DFT results

Q: What does WC give for tetragonal YNbO4 [I41/a]?
A: The calculated electronic band gap is 3.9 eV.
In the lab, YNbO4 (C2/c) shows an optical gap of 4.3 eV (luminescence excitation spectrum).

Task: estimate the PET-OMat-S (machine-learned potential) result for AlFeMn [P4/nmm, #129].
Answer: stiffness matrix element C44 141.0 GPa, Voigt-Reuss-Hill Poisson ratio ν_VRH 0.256, longitudinal wave velocity of the polycrystalline aggregate 6.720 km s⁻¹, transverse elastic wave velocity in the polycrystal 3.849 km s⁻¹ and Debye characteristic temperature from elastic data 559.8 K